* GaAs (gallium monoarsenide), O replacing As next to Si replacing As, charge 0, Cs symmetry, local vibrational mode: the 5th highest of 6, mainly a stretch of Ga-Si: r2SCAN share of the mode's kinetic energy (on the defect's Si) 0.72, share of the mode's kinetic energy (on a Ga 2.40 Å from the defect's Si) 0.14, share of the mode's kinetic energy (on a Ga 2.34 Å from the defect's Si) 0.09, angle of the motion from a ⟨110⟩ direction (for the defect's Si) 16 degrees
* amorphous In-Ga-Zn oxide (In:Ga:Zn = 3:2:1), In atom (bonded to 5 O; 3.48 Å from the defect) at an O vacancy holding one H (charge -1; as H on metal; the missing O was bonded to 2 In, 1 Ga and 1 Zn; nearest metals Ga at 2.1 Å, In at 2.1 Å, Zn at 2.5 Å, In at 2.5 Å and In at 3.6 Å): r2SCAN (remark: not checked against measurements; a learned potential made the glass; metals trap two of the electrons, and in HSE06 such forms are almost never as stable as charge +1; includes a lasting rearrangement of the glass; without the cell's charged background, about 0.2 eV higher per unit of positive charge; with the core hole its sign may differ) initial-state In 1s binding-energy shift (relative to its element's mean in the defect-free film) -0.01 eV, initial-state In 1s binding-energy shift (relative to the same atom without the defect) -0.12 eV
* fluorinated wurtzite ZnO(0001), with 5.6 bridging F per nm², etch step *ZnF2 + *O + HF(g) + HF(g) → *ZnF2-F + *O-H + HF(g), where F is shared with Zn and Zn (HF splitting its H-F bond over ZnF2 and O, with a second HF as the proton's relay), 1.08 nm² cell: r²SCAN+rVV10 (remark: not checked against measurements; a barrierless path may exist; a higher saddle may lie on the way; other bonds change too; the polar slab has an unscreened field; the saddle covers only a later part of the step) overall barrier (largest rise from any state to a later one, desorption included) 1.11 eV
* initially bare (110)-oriented rutile GeO2 after replacement of 2.8 × 10¹⁴ O atoms/cm² with 2 F per atom removed, reaction O(surface) + F2(g) → 2 F(surface) + 1/2 O2(g), surface unit cell of 1.07 nm²: rev-vdW-DF2//r²SCAN+rVV10 (remark: not checked against measurements; sensitive to the slab's thickness) mean reaction energy (from zero up to this coverage) -4.26 eV
* interstitial oxygen near the interface between amorphous Al2O3 and monolayer MoS2, 0.2 Å into the monolayer MoS2 from interface 1, bonded to 1 S at charge 0, bonded to 1 Al + 1 S at charge -2: HSE06+D3(BJ) (remark: one site in one model; one charge is only metastable; includes a wider rearrangement of the stack; the defect moves or rebonds away from this site; not converged with the cell's size; this method missed its lab check) transition level above valence band of amorphous Al2O3 (0/-2) 2.81 eV, transition level below conduction band of amorphous Al2O3 (0/-2) 2.63 eV
* amorphous indium gallium zinc oxide with an atomic ratio of In:Ga:Zn = 3:1:1, O atom (neighbours In at 2.10 Å (which has 6 O), Zn at 2.11 Å (4 O), In at 2.12 Å (5 O), In at 2.23 Å (6 O)), no defects, quench #8, broadening = 1 eV, energy calibrated to expt. ZnO peak: LAK with a full core hole on r²SCAN geometries (remark: not checked against measurements; a learned potential made the glass) peak cross-section of the O K-edge absorption (1st of 3 peaks) 1.16 Mb, peak cross-section of the O K-edge absorption (2nd of 3 peaks) 0.76 Mb, peak cross-section of the O K-edge absorption (3rd of 3 peaks) 0.81 Mb
* the aqueous cleavage of the Si-O bond of Si(OH)3-OC(O)CH3 (a cluster model of deposited SiO2) by F⁻, 3 further explicit waters, etchant at 1 mol/L, associative path: DLPNO-CCSD(T)/CBS//B3LYP-D4 plus ωB97M-V/SMD solvation (remark: this method missed its lab check) Gibbs energy of the reactant complex relative to the separated reactants (25 °C) 11.7 kJ/mol, Gibbs energy of the first transition state relative to the separated reactants (Si-F forms, 25 °C) 31.0 kJ/mol, Gibbs energy of the intermediate relative to the separated reactants (adduct, 25 °C) -9.0 kJ/mol, Gibbs energy of the second transition state relative to the separated reactants (Si-O breaks, 25 °C) -2.9 kJ/mol, Gibbs energy of the product complex relative to the separated reactants (25 °C) -21.1 kJ/mol
* (-111)-oriented monoclinic HfO2 after surface hydroxylation (2.3 × 10¹⁴ terminal and 2.3 × 10¹⁴ bridging OH groups/cm²), surface Hf atom (bonded to 6 O, and to N of the adsorbate; 1.5 Å below the adsorbate-free surface's top heavy atom; one of 2 alike) beside the adsorbed product of the step O-Hf(NEtMe)3* + O → O-Hf(NEtMe)2(NMeCHMe)* + OH (earlier: Hf(NEtMe)4 binds at O-H and loses NEtMe as HNEtMe), surface coverage 0.76 nm⁻²: HSE06 ΔSCF on r²SCAN+rVV10 geometries (remark: its lab check passed, but had no case like this; the product may have lower forms; less sure, as electrons probably drifted into a level that the hole pulls down; less sure for a transition metal in a compound) core-level Hf 4f7/2 binding-energy shift (relative to the substrate's own line) -0.14 eV
* α-cristobalite SiO2(101) with single silanols (one OH per surface Si) at 4.9 per nm², reaction O-H* + Fe(iPr-amd)2 → O-Fe(iPr-amd)* + HiPr-amd (first ligand exchange; iPr-amd = N,N'-diisopropylacetamidinato), surface cell area 1.63 nm²: transition-state theory on HSE06-D3(BJ)//r²SCAN+rVV10 (remark: r2SCAN+rVV10 missed its lab check on barriers; the products lie above the transition state) log10 of the rate constant of crossing the barrier in s⁻¹ (from the adsorbed state, 100 °C) 10.5, log10 of the rate constant of crossing the barrier in s⁻¹ (from the adsorbed state, 200 °C) 10.9, log10 of the rate constant of crossing the barrier in s⁻¹ (from the adsorbed state, 300 °C) 11.2, log10 of the rate constant of crossing the barrier in s⁻¹ (from the adsorbed state, 400 °C) 11.4
* Br-modified a-InGaZnO4 (O → 2 Br, 3.4 per nm²), initially bare, recoil ejection of InBr from the surface, InBr given 8.879 eV along the outward surface normal as one unit, bound by 3 In-O and 2 In-Br bonds, In 1.86 Å beneath the top atom, 1.16 nm² cell, T = 0 K, one MD run, leaving fragment counted as the kicked atoms and any ligands that stayed on them, without those that detached: r²SCAN molecular dynamics (remark: a learned potential made the glass) force pulling the departing fragment back (at 197.04 fs) 0.42 eV/Å, force pulling the departing fragment back (at 248.04 fs) 0.53 eV/Å, force pulling the departing fragment back (at 305.03 fs) 0.63 eV/Å, force pulling the departing fragment back (at 377.03 fs) -0.61 eV/Å, force pulling the departing fragment back (at 440.03 fs) 0.55 eV/Å
* gas-phase dissociative electron attachment e⁻ + AsH(NEt2)2 → As(NEt2)2⁻ + H: B2GP-PLYP-D3(BJ)//ωB97X-D3(BJ) (remark: not checked against measurements) thermochemical threshold energy at 0 K 1.94 eV
* pristine molybdenum (110) substrate, Ti atom (bonded to 4 F, and to Mo of the surface) of intact adsorbed TiF4, surface coverage 0.89 nm⁻²: RPBE ΔSCF on r²SCAN+rVV10 geometries (remark: not checked against measurements; less sure for a transition metal in a compound) core-level Ti 2p3/2 binding-energy shift (relative to Ti bonded to 4 F in gaseous TiF4, after adding the adsorbate-free surface's work function) -7.08 eV